1. CrMn₂SbO₆ (space group R3), start: HSE06: DFT (HSE06) HSE06 starting-point band gap for G0W0 3.18 eV